Calculations on NaAgF3 (P2_1/c) with r2SCAN yield a nearest-neighbour Ag–F distance of 2.06 angstrom and a nearest-neighbour Na–F distance of 2.26 angstrom.

Calculations on MnFeSn4 (I422) with r2SCAN yield a product of resistivity and electron mean free path along the least favourable axis of 26.1 ×10⁻¹⁶ Ω m².